Simulation summary

RuH(PF2)(PF3) adsorbed on Ru(0001) by r²SCAN+rVV10//rev-vdW-DF2 (remark: the same calculation in rev-vdW-DF2 missed its lab check) => formation energy referenced to solid Ru and gas-phase HF, PH3 and H2 -5.78 eV
SiF3 on Si/Mo(110) at an Si precoverage of 14.3 atoms/nm², 1.12 nm² cell by optB88-vdW//rev-vdW-DF2 (remark: the same calculation in rev-vdW-DF2 missed its lab check on clean surfaces) => ΔE_form with HF, SiH4 and H2 gases as the energy reference -4.50 eV, adsorption energy penalty vs. the clean surface (positive = weaker binding) 0.71 eV
N on O's site in amorphous InGaZnO4, at an O site originally bonded to Ga at 1.84 Å, Ga at 1.88 Å, Zn at 2.03 Å, Fermi level at the conduction band minimum, against ½N2 and ½O2 by HISS (remark: a learned potential made the glass; not checked against measurements, and a related check on crystals missed; a single hole may be bound too weakly; one site in one model) => E_form, charge state 0 4.90 eV
N* on Rh(111) with 7.9 pre-adsorbed NH* per nm², 1.01 nm² cell by optB88-vdW//rev-vdW-DF2 (remark: the same calculation in rev-vdW-DF2 missed its lab check on clean surfaces) => energy of formation from NH3(g) and H2(g) 1.58 eV, adsorption energy penalty vs. the clean surface (positive = weaker binding) 1.21 eV